Simulation summary

Compound & Space group & Functional & Remark & Enthalpy of formation [eV atom⁻¹] \\
\hline
AlInTe2 & I222 & PET-OMat-S (machine-learned potential) & - & -0.22 \\
Pt$_{7}$Cu & Fm$\bar{3}$m, No. 225 & SG4 & - & -0.08 \\
TiHf$_{2}$S$_{2}$Se$_{4}$ & C2, No. 5 & rVV10 & - & -1.33 \\
SnSi4C & Imm2 & DFT-HSE06 & - & 0.39 \\
InGaS2 & I4/mcm & r²SCAN+rVV10 & - & -0.77 \\
Cu$_{2}$ZnSnSeS$_{3}$ & Cm, No. 8 & DFT-PBEsol & - & -0.46 \\
NaCd2GaSeS3 & Cm & rVV10 & doubtful: it includes the strain energy of another functional's geometry & -0.84 \\
Hg$_{3}$ZnS$_{4}$ & I$\bar{4}$2m, No. 121 & optB88-vdW & - & -0.37 \\